| formula | symmetry | theory | mean electron mass [electron masses] |
|---|---|---|---|
| beryllium strontium arsenide Be2SrAs2 | No. 164 | GLLB-SC | 0.38 |
| LaSeS | No. 8 | r²SCAN+SOC | 0.59 |